Crystal & Space group & Functional & Remark & Mixing energy relative to ScN and InN in the Fm-3m structure [meV atom⁻¹] \\
\hline
ordered Sc0.25In0.75N & Pm-3m & WC & doubtful: it includes the strain energy of another functional's geometry & 61.77 \\
ordered Sc0.5In0.5N & P4/mmm & WC & doubtful: it includes the strain energy of another functional's geometry & 81.70 \\